* HfZr$_2$TiS$_8$ (space group P1, triclinic), point defect Se$_{S}$ (site 8 of 8), substituted fraction x = 1/16: r²SCAN+D3(BJ) ΔE$_{sub}$ 0.53 eV
* Ti3B4 (space group C2/m), In substituting for Ti (7-fold site), 1 in 15: r²SCAN-L (remark: doubtful: it includes the strain energy of another functional's geometry) ΔE$_{sub}$ 3.67 eV
* chalcopyrite CuAlS$_2$, point defect Sn$_{Cu}$, substituted fraction x = 1/10: optPBE-vdW (remark: doubtful: it includes the strain energy of another functional's geometry) ΔE$_{sub}$ 2.96 eV
* Ta$_2$NbSb (space group P4$_2$/mmc, tetragonal), point defect Ti$_{Nb}$, substituted fraction x = 1/8: DFT-r2SCAN ΔE$_{sub}$ -0.01 eV
* La8Bi3Te4Se (space group R-3m), W substituting for Bi, 1 in 6: r²SCAN+SOC (remark: doubtful: it includes the strain energy of another functional's geometry) ΔE$_{sub}$ 5.01 eV
* HfCu$_2$ (space group I4/mmm, tetragonal), point defect Nb$_{Hf}$, substituted fraction x = 1/9: SG4 ΔE$_{sub}$ 0.87 eV
* HfNi$_4$Al$_3$ (space group R$\bar{3}$m, rhombohedral), point defect Cd$_{Al}$ (8-fold site), substituted fraction x = 1/12: DFT-HSE06 (remark: doubtful: it includes the strain energy of another functional's geometry) ΔE$_{sub}$ 1.40 eV
* Ru$_2$GaB (space group C2/c, monoclinic), point defect Cu$_{Ru}$, substituted fraction x = 1/12: DFT-PBEsol ΔE$_{sub}$ 1.17 eV
* NbRhCo$_2$ (space group P4/mmm, tetragonal), point defect Fe$_{Rh}$, substituted fraction x = 1/8: SevenNet-0 (machine-learned potential) ΔE$_{sub}$ 0.21 eV
* Ca$_5$Ag$_2$Cd (space group Fmmm, orthorhombic), point defect In$_{Ag}$, substituted fraction x = 1/8: DFT-PBEsol ΔE$_{sub}$ -0.14 eV
* MgSnSb$_2$ (space group I$\bar{4}$2d, tetragonal), point defect Ca$_{Mg}$, substituted fraction x = 1/10: optB86b-vdW (remark: doubtful: it includes the strain energy of another functional's geometry) ΔE$_{sub}$ -0.37 eV
* inverse Heusler Fe$_2$CoGe, point defect Ru$_{Ge}$, substituted fraction x = 1/8: DFT-r2SCAN ΔE$_{sub}$ 0.69 eV
* MnFe$_2$Al (space group I4/mmm, tetragonal), point defect Bi$_{Mn}$, substituted fraction x = 1/8: DFT-PBEsol ΔE$_{sub}$ 2.68 eV
* Fe$_7$Co (space group Fmmm, orthorhombic), point defect Au$_{Co}$, substituted fraction x = 1/4: DFT-PBEsol (remark: doubtful) ΔE$_{sub}$ 1.33 eV
* PtSTe (space group Pm, monoclinic), point defect Bi$_{Te}$ (site 1 of 4), substituted fraction x = 1/8: PET-MAD-S 1.6 (machine-learned potential) (remark: doubtful: it includes the strain energy of another functional's geometry) ΔE$_{sub}$ 0.12 eV
* Nb$_6$RhAu (space group Pm$\bar{3}$, cubic), vanadium at the niobium position, substituted fraction x = 1/24: DFT-HSE06 ΔE$_{sub}$ 0.25 eV
* YFeSi (space group P4/nmm, tetragonal), point defect Ti$_{Y}$, substituted fraction x = 1/8: DFT-r2SCAN ΔE$_{sub}$ 0.34 eV
* Cu$_4$Zn$_3$ (space group I4/mmm, tetragonal), point defect Mg$_{Zn}$ (next to 6 Cu and 8 Zn), substituted fraction x = 1/15: DFT-HSE06 (remark: doubtful: it includes the strain energy of another functional's geometry) ΔE$_{sub}$ 0.00 eV
* Mo$_2$GaC MAX phase, point defect Br$_{C}$, substituted fraction x = 1/8: vdW-DF2 ΔE$_{sub}$ 3.59 eV
* Hf$_5$AlSn$_2$ (space group C2/c, monoclinic), point defect Sc$_{Hf}$ (15-fold site), substituted fraction x = 1/20: PET-OMat-S (machine-learned potential) ΔE$_{sub}$ -0.18 eV
* InGa$_5$Sb$_6$ (space group P1, triclinic), point defect Zn$_{In}$, substituted fraction x = 1/4: DFT-r2SCAN (remark: doubtful) ΔE$_{sub}$ 0.17 eV
* Ge$_5$Si (space group R32, rhombohedral), point defect P$_{Si}$, substituted fraction x = 1/8: DFT-PBEsol ΔE$_{sub}$ 0.36 eV
* Ga$_4$Al$_2$P$_3$Sb$_3$ (space group P3m1, trigonal), point defect Zn$_{Ga}$ (site 4 of 4), substituted fraction x = 1/12: DFT-PBEsol (remark: doubtful) ΔE$_{sub}$ 0.05 eV
* ScZn$_2$ (space group P$\bar{6}$2m, hexagonal), point defect W$_{Sc}$, substituted fraction x = 1/9: rMS-RPBEl (remark: doubtful: it includes the strain energy of another functional's geometry) ΔE$_{sub}$ 2.67 eV
* Pb$_5$S$_2$SeTe$_2$ (space group C2, monoclinic), point defect Bi$_{S}$ (site 1 of 2), substituted fraction x = 1/6: PET-OMAD-S (machine-learned potential) ΔE$_{sub}$ 1.60 eV
* Rb$_2$MgMnF$_6$ (space group Fm$\bar{3}$m, cubic), point defect Au$_{Mg}$, substituted fraction x = 1/4: DFT-HSE06 ΔE$_{sub}$ 9.34 eV
* ZnWO$_4$ (space group P2/c, monoclinic), point defect Fe$_{Zn}$, substituted fraction x = 1/4: r²SCAN+rVV10 ΔE$_{sub}$ 0.62 eV
* 1T-TiS$_2$ (space group P$\bar{3}$m1, trigonal), point defect Re$_{Ti}$, substituted fraction x = 1/9: optB88-vdW (remark: doubtful: it includes the strain energy of another functional's geometry) ΔE$_{sub}$ 3.55 eV
* pyrite-type CdO$_2$, point defect N$_{O}$, substituted fraction x = 1/16: rSCAN (remark: doubtful: it includes the strain energy of another functional's geometry) ΔE$_{sub}$ 2.72 eV
* Ge6SSe3Te2 (space group P3m1), I substituting for Te (site 2 of 2), 1 in 6: DFT-r2SCAN ΔE$_{sub}$ 0.90 eV
* TiS (space group P$\bar{6}$m2, hexagonal), point defect P$_{S}$, substituted fraction x = 1/27: r²SCAN+D3(BJ) ΔE$_{sub}$ 1.11 eV
* SiSe$_2$ (space group P2$_1$/c, monoclinic), point defect Te$_{Se}$ (site 3 of 4), substituted fraction x = 1/32: MACE-MPA-0+D3(BJ) (machine-learned potential) ΔE$_{sub}$ 0.71 eV